Computed values

Within DFT-LDA, an isolated sheet of 3R-tungsten disulfide (R3m) (3L) (remark: doubtful) is found to have a conduction band minimum below the vacuum level of 3.98 eV.